Compound; Symmetry; System; experimental value; Functional; Remark; E_surf [J/m²]
(010) monoclinic Hf₂TiCrC₄ surface; C2/m, No. 12; 4.7 Å thick film; -; DFT (r2SCAN); doubtful; 3.5
BaHfSe3; Cmcm; (001) surface, 10.4 Å film; -; WC; doubtful: it includes the strain energy of another functional's geometry; 0.4
(100) tetragonal MgLaCuGa₂ surface; I-4m2, No. 119; 6.4 Å thick film; -; PET-OMAD-S (machine-learned potential); -; 1.0
(11-20) rhombohedral KLaSSe surface; R3m, No. 160; 8.6 Å thick film; -; hybrid DFT (HSE06); -; 0.6
(100) tetragonal Ti₂PtSi₂ surface; P4/mbm, No. 127; 6.2 Å thick film; -; r2SCAN+SOC; doubtful: it includes the strain energy of another functional's geometry; 2.1
Cd2Hg3S3Se2; Imm2; (010) surface, 4.2 Å film; -; DFT (r2SCAN); -; 0.2
(001) orthorhombic CrPdAs surface; Pnma, No. 62; 3.8 Å thick film; -; PBEsol+SOC; -; 1.4
(11-20) rhombohedral TiCrC surface; R3m, No. 160; 7.4 Å thick film; -; MS-B86bl; doubtful: it includes the strain energy of another functional's geometry; 2.8
(10-11) ω-Ti surface; -; 6.8 Å thick film; Ti (phase not stated): mean surface energy = 1.69 J/m² (at the melting point); hybrid DFT (HSE06); doubtful: it includes the strain energy of another functional's geometry; 2.3
(111) cubic Mg₂Ge surface; -; 3.7 Å thick film; -; DFT (PBEsol); -; 0.7
(001) orthorhombic FePd₅Cu₆ surface; Immm, No. 71; 5.7 Å thick film; -; WC; doubtful: it includes the strain energy of another functional's geometry; 1.9
(110) half-Heusler YbPdBi surface; -; 7.0 Å thick film; -; DFT (PBEsol); -; 1.0
(110) ferroelectric orthorhombic ZrO₂ surface; -; 3.6 Å thick film; ZrO2 (monoclinic, P21/c): mean surface energy = 2.9 J/m² (surface enthalpy, hydrated surface, averaged over facets, calorimetry on nanoparticles); DFT (PBEsol); -; 1.1
(010) monoclinic InGaPSb surface; Cm, No. 8; 10.6 Å thick film; -; DFT (r2SCAN); -; 0.5
(10-10) hexagonal ScMnGe surface; P-62m, No. 189; 22.6 Å thick film; -; SevenNet-l3i5 (machine-learned potential); -; 1.5
(110) tetragonal Co₂ZnGe surface; P4/mmm, No. 123; 10.0 Å thick film; -; DFT (r2SCAN); -; 1.4